Compound	Space group	Case	Functional	Remark	Formation energy [eV]
ordered Rb0.5Na0.5MgP	P4mm	neutral V_Na, 24-atom cell, from the pure elements	PBEsol	-	1.62
NaBaBO3	C2/m	neutral V_Ba, 48-atom cell, from the pure elements	rMS-RPBEl	doubtful: it includes the strain energy of another functional's geometry	7.81
PtCu2Al2 intermetallic	P3m1	neutral Cu_Al (9-fold site), 30-atom cell, from the pure elements	r2SCAN-L	doubtful: it includes the strain energy of another functional's geometry	0.95
Ti2In2N (titanium indium nitride)	R-3m	neutral O_i, 35-atom cell, from the pure elements	r2SCAN+D3(BJ)-ATM	doubtful: it includes the strain energy of another functional's geometry	-2.88
Ni2H (nickel hydride)	P-3m1	neutral V_Ni, 27-atom cell, Ni-rich	OFR2	doubtful: it includes the strain energy of another functional's geometry	0.98
La2IrPd3Ga4 intermetallic	P-4m2	neutral Pd_i, 30-atom cell, from the pure elements	HSE06	doubtful: it includes the strain energy of another functional's geometry	0.32
Sr2PtNSb	P4/mmm	neutral V_N, 30-atom cell, from the pure elements	BEEF-vdW	-	1.72
Hf5Ge3N	P6_3/mcm	neutral V_Hf (17-fold site), 36-atom cell, from the pure elements	SevenNet-l3i5 (machine-learned potential)	-	2.78
La2PdSi3 (lanthanum palladium silicide)	P6/mmm	neutral Pd_La (next to 12 Si), 24-atom cell, from the pure elements	r2SCAN+SOC	-	3.62
ScSbSe2Te	-	neutral V_Te (next to 3 Sb) in a sheet, 30-atom cell, from the pure elements	PBEsol	-	1.38
ordered In0.75Al0.25P0.75Sb0.25	Pm	neutral Sb_i, 32-atom cell, from the pure elements	PBEsol	-	2.69
InAl2AsSb2	P1	neutral O interstitial, 48-atom cell, from the pure elements	PBEsol	doubtful	-1.99
La3IrAu intermetallic	Cmcm	neutral Ir_La (4-fold site), 30-atom cell, from the pure elements	r²SCAN	-	2.60
Ga5AlAs3Sb3	Cm	neutral F interstitial, 36-atom cell, from the pure elements	OFR2	doubtful: it includes the strain energy of another functional's geometry	-2.52
CaB2NbO6	R-3	neutral Li_i, 40-atom cell, from the pure elements	rev-vdW-DF2	doubtful: it includes the strain energy of another functional's geometry	0.69
EuHgSnS4 (europium mercury tin sulfide)	Ama2	neutral Sn_Hg, 28-atom cell, from the pure elements	HSE06	doubtful: it includes the strain energy of another functional's geometry	0.26